First-principles data

LiF(100), ligand transfer F* + Htfac → tfac* + HF (tfac = trifluoroacetylacetonate), which hands tfac to a top Li atom (originally bonded to 5 F), A = 1.18 nm² per surface cell by r2SCAN+rVV10 (remark: the ligand ends on another atom) → O-Li separation in the product between the intended bonding partners 3.04 Å